CrTi5MoN7 in R3m by DFT (PBEsol) -> density 6.228 g/cm³, mean distance to the nearest neighbour 2.084 Å, lattice constant a 2.965 Å, lattice constant c 50.99 Å, mean distance from the Mo site to its 6 nearest neighbours 2.156 Å